First-principles data

## elemental silicon (Si) (No. 227), nickel replacing silicon at the Shockley partial of 30° character, Burgers vector 1/6⟨112⟩, line along ⟨110⟩, glide plane (111), core structure: glide set, with its core atoms paired along the line, one defect per 15.4 Å of line
DFT (r2SCAN) results
remark: this method missed its lab check
binding energy to the dislocation (positive if they attract, Fermi level at mid-gap, charge 0 at the core and -1 in the bulk): 1.05 eV
binding energy to the dislocation (positive if they attract, charge 0): 1.01 eV
binding energy to the dislocation (positive if they attract, charge -1): 1.04 eV